Calculated properties

PbPdMg$_{2}$Pr (space group I4/mmm) by r2SCAN → density 7.14 g/cm³, energy above competing phases 6 meV/atom, states at Fermi level 0.45 per eV per atom
defect chalcopyrite Ga$_{2}$ZnS$_{4}$ (space group I-4) by r²SCAN, averaged at 300 K → mean hole mass 1.03 mₑ
Eu$_{4}$H$_{3}$Cl$_{5}$ (space group P-42m) by r2SCAN → energy of formation -1.96 eV per atom
BaPtGe (space group P213) by the RPA on formation and cohesion (on PBEsol's orbitals) → formation energy by the RPA -0.93 eV per atom
TiNi8Ga (space group P4/m) by r²SCAN+rVV10 → density 8.83 g/cm³, cohesive energy 4.95 eV/atom, states at Fermi level 0.953 per eV per atom
rhombohedral perovskite GaLaO$_{3}$ by r²SCANh → energy of formation -3.00 eV per atom
Y$_{2}$B$_{7}$C (space group Pmc2$_{1}$) by r2SCAN → shear modulus 154 GPa, Young's modulus 366 GPa
CuRbF$_{4}$ (space group Pmmn) by r2SCAN → largest atomic moment 1.10 μB, magnetisation 0.00 T, lead of parallel spins over the best other order -209 meV per magnetic atom